DFT results

CaH2P4O12 (space group P21/c) was studied in r2SCAN, where its m$_h$* (9° from a) equals 8.7 m₀, its hole mass 9° off the ab-plane normal equals 11 m₀ and its effective mass of holes in the b direction equals 15 m₀.

C$_{10}$H$_{18}$P$_2$Sn (space group C2/c) was studied in r2SCAN+rVV10, where its c-axis hole effective mass equals 0.68 m₀.

Within r2SCAN+rVV10, Na$_2$C$_6$O$_4$Br$_2$·4H$_2$O (space group P-1) is found to have a m* of holes at 20° from the c-axis of 0.90 m₀ and a m$_h$* (2° from a) of 7.7 m₀.

Within r2SCAN, WDyO$_4$Br (space group P-1) is found to have a hole effective mass along the a axis of 0.39 m₀.

Within r2SCAN+rVV10, C32H30Cl4N4O4 (space group P-1) is found to have an effective mass of holes in a direction inclined at 7° to [1−10] of 1.6 m₀ and an effective mass of holes in a direction inclined at 10° to [110] of 2.8 m₀.

AuNa$_2$As (space group Cmcm) was studied in r2SCAN, where its c-axis hole effective mass equals 0.12 m₀, its effective mass of holes in the b direction equals 1.3 m₀ and its hole effective mass along the a axis equals 4.5 m₀.

MnP$_2$S$_6$ (space group C2) was studied in r2SCAN+rVV10, where its effective mass of holes in the b direction equals 0.99 m₀, its m$_h$* (5° from a) equals 1.4 m₀ and its hole mass 5° off the ab-plane normal equals 12 m₀.

GaRb$_3$F$_6$ (space group P2$_1$/c) was studied in r2SCAN, where its effective mass of holes in the b direction equals 39 m₀.

Li$_8$Sb$_2$S (space group Immm) was studied in r2SCAN, where its hole effective mass along the a axis equals 0.21 m₀, its effective mass of holes in the b direction equals 0.94 m₀ and its c-axis hole effective mass equals 26 m₀.

Within r2SCAN+U, VTlCs$_2$OF$_5$ (space group I4mm) is found to have a hole effective mass m$_h$* in the (001) plane of 46 m₀.

SnSrLi$_2$S$_4$ (space group I-42m) was studied in r2SCAN, where its hole effective mass m$_h$* in the (001) plane equals 0.80 m₀ and its c-axis hole effective mass equals 1.8 m₀.

Within r2SCAN+U+rVV10, FeLiKCl$_5$ (space group C2/c) is found to have an effective mass of holes in a direction inclined at 6° to [101] of 5.0 m₀, an effective mass of holes in a direction inclined at 4° to [10−1] of 28 m₀ and an effective mass of holes in the b direction of 42 m₀.

Within r2SCAN+rVV10, C$_{14}$H$_{11}$LiO$_4$ (space group P-1) is found to have a m$_h$* (4° from a) of 1.6 m₀, an effective mass of holes at 14° to the ac-plane normal of 6.2 m₀ and a m* of holes at 14° from the c-axis of 12 m₀.

Within r2SCAN+U, FeLi$_4$SiO$_6$ (space group C2) is found to have a m$_h$* (3° from a) of 2.8 m₀, an effective mass of holes in the b direction of 7.2 m₀ and a hole mass 3° off the ab-plane normal of 29 m₀.

Within r2SCAN+rVV10, CdZnSe2 (space group R3m) is found to have a hole effective mass m$_h$* in the (001) plane of 0.49 m₀ and a c-axis hole effective mass of 1.8 m₀.

Within r2SCAN+rVV10, C$_{14}$H$_{13}$NO$_7$ (space group P2$_1$) is found to have an effective mass of holes in the b direction of 7.2 m₀.